Calculated properties

formula & symmetry & case & method & remark & result \\
\hline
KNaCdSnS4 & I-4 & +0.75% shear strain between [100] and [001] & LAK & - & harmonic average of the effective mass of holes over crystal directions 0.999 m₀ \\
RhCu6Pt & P-6m2 & - & PET-OMat-S (machine-learned potential) & - & average volume per atom 12.7 Å^3/atom \\
YOI (yttrium oxyiodide) & R-3m & - & rev-vdW-DF2 & - & incompressibility 39 GPa \\
BeAg2SiS4 & C2 & C2 order & r2SCAN meta-GGA & - & CBM effective mass 0.42 m₀ \\
Ag2CdZn3Ga2S8 & P1 & +3% uniaxial strain along [010] & HSEsol & - & calculated band gap E_g 2.49 eV \\
PbSiO3 (lead metasilicate) & Pm-3m & - & HSE06 hybrid DFT & - & CBM effective mass 0.31 m₀ \\
Sc4Pt2PdCu & R-3m & - & PET-OMat-S (machine-learned potential) & - & lowest zone-center optical phonon frequency (negative if imaginary) 53.76 cm⁻¹ \\
Ti2Cr6C4AsP3 & Cm & - & SevenNet-0 (machine-learned potential) & - & formation energy per atom -0.48 eV atom⁻¹ \\
AgSnTlS3 & Cmcm & -1.6% biaxial strain in the (001) plane & HSE06 hybrid DFT & doubtful & imaginary part of the refractive index at 589 nm 0.358 \\
Au3Al & Immm & - & r2SCAN meta-GGA & - & formation energy per atom -0.23 eV atom⁻¹ \\
Mg2AsN3 & Cmc21 & - & HSE06 hybrid DFT & - & calculated minimum direct band gap 4.280 eV \\
Ag8In3Sn & R3m & +1% uniaxial strain along [0001] & TASK & - & electronic density of states near the Fermi level (within about 0.4 eV) 0.316 states/eV per atom \\